DFT results

r2SCAN run on O-site Cl dopant in amorphous InGaZnO (In/Ga/Zn = 3/2/1), threefold O site in the pristine host, with Ga at 1.84 Å and In at 2.08 and 2.11 Å (remark: a learned potential made the glass; not checked against measurements; one site in one model; the ion has left its site, so it's more like an interstitial near a neutral vacancy; in a larger cell the conduction band may take its electrons) finished: (−/+) defect level below the bottom of the conduction band = -1.25 eV
RPBE-D3//r2SCAN+rVV10 run on Zr(NEtMe)4 adsorbed on hydroxylated monoclinic ZrO2(-111), with 4.5 bridging OH per nm², molecular adsorption, coverage 0.75 nm⁻² (remark: not checked against measurements; a bond of the surface opens) finished: adsorption energy E_ads (negative = exothermic) = -1.73 eV
r2SCAN run on amorphous In-Ga-Zn oxide (In:Ga:Zn = 2:3:1), O atom (bonded to 2 Ga and 1 Zn; 3.09 Å from the defect) at an O vacancy (charge 0; the missing O was bonded to 1 In and 2 Ga; nearest metals Ga at 1.4 Å, Ga at 1.7 Å, In at 2.3 Å, Ga at 3.5 Å and Zn at 3.6 Å) (remark: not checked against measurements; a learned potential made the glass; with the core hole its sign may differ) finished: initial-state ΔBE(O 1s) vs. the O mean in the defect-free film = -0.22 eV, initial-state ΔBE(O 1s) vs. the same atom without the defect = -0.07 eV
PBEsol run on amorphous SiO2 with 4.1 OH per nm², band of the Si-O stretch of OH bonded to Si (mixed with the bend of OH bonded to Si; motion of the slab's own bonds; one mode per cell) at the reacting site before the step O-H* + O-Hf(NEtMe)3* → (O)2Hf(NEtMe)2* + HNEtMe (earlier: Hf(NEtMe)4 binds at O-H and loses NEtMe as HNEtMe), 1.5 nm² cell (remark: one small patch, and a learned potential made the glass) finished: d_avg of the bonds involved in the stretching mode = 1.604 angstrom
ωB97M-V//r2SCAN+rVV10 run on amorphous TiO2 film surface with an areal OH density of 4.1/nm², reaction TiCl4 → TiCl3* + Cl*, surface cell area 1.46 nm² (remark: r2SCAN+rVV10 missed its lab check on barriers; one patch of a glass that a learned potential made; the adsorbed molecule has a nearly broken bond) finished: activation barrier from the adsorbed state = 0.57 eV
rev-vdW-DF2 run on N2H4 adsorbed on the Ir(111) surface precovered with 11.6 × 10^14 F atoms/cm², supercell area of 1.03 nm² finished: smallest bond length between N of the adsorbate and Ir of the surface = 2.11 angstrom, r_max(N–H), adsorbate-internal bonds = 1.04 angstrom, intra-adsorbate N–N bond length = 1.48 angstrom
r2SCAN+rVV10 on r2SCAN geometries run on hexagonal Ru (ruthenium) in P63/mmc, decohesion at a (0001) layer of interstitial oxygen atoms, O coverage 3.95 atoms nm⁻² or 1 per 4 primitive 1×1 cells, no net cell charge, cleavage through a 2.13 Å interlayer gap (remark: not checked against measurements) finished: change in rigid work of separation per O atom relative to the pure crystal = -2.74 eV, rigid-block cohesive strength estimated at the separation of maximum traction in r2SCAN = 37.2 GPa, relative change in maximum cleavage stress with respect to the pristine crystal, estimated at the separation where the r²SCAN traction peaks = -11.5 %
rev-vdW-DF2 run on hydroxylated monoclinic HfO2(-111), with 2.3 terminal OH and 2.3 bridging OH per nm², band of the twist of CH2 bonded to C and S (mixed with the rock of CH3 bonded to C; wag of CH2 bonded to C and S; one mode per cell) at the reacting site after the step OH* + EtSH → SEt* + H2O, 1.3 nm² cell (remark: such values missed their lab check in r2SCAN+rVV10; the product may have lower forms) finished: ω_harm = 1218 cm^-1
r2SCAN run on V_O defect in amorphous InGaZnO4, N = 168 atoms, sample 5, EF − E_CBM = 0, with respect to ½O2 (remark: a learned potential made the glass; not checked against measurements; corrected for the glass's own relaxation) finished: formation energy of the most favorable site in the +2 charge state = 2.11 eV
optB86b-vdW run on parallel-stacked bilayer MoS2 in AbA BcB registry, sites labeled bottom to top, uppercase for anions and lowercase for cations (remark: not checked against measurements) finished: change in electrostatic potential from the bottom vacuum to the top vacuum = -59.2 mV, interlayer shear frequency ωS in the rigid-layer model = 22.0 cm^-1, ω_LBM (rigid layers) = 36.3 cm^-1, energy difference between the two topmost valence bands at K = 64 meV, electrostatic potential offset Δφ of the upper layer relative to the lower (averaged over atomic positions) = -57.2 mV
PBEsol run on a 3-atom Pt cluster on 4H-SiC(0001), with one H on each top Si atom, lowest form found, including any reaction with the surface (remark: the same calculation in r2SCAN+rVV10 missed its lab check; it reacts with the surface, and a lower structure may well be missing) finished: cluster binding energy per atom vs. separated adatoms on the surface (positive = bound) = 0.71 eV, per-atom energy with the bulk metal as zero = 0.94 eV
B2GP-PLYP-D3(BJ)//ωB97X-D3(BJ) run on the gas-phase dissociative ionization e⁻ + MoCp(CO) → Mo(CO)⁺ + Cp + 2 e⁻ (remark: not checked against measurements; a ground state's spin is unsure; spin-contaminated) finished: 0 K thermochemical threshold energy = 10.78 eV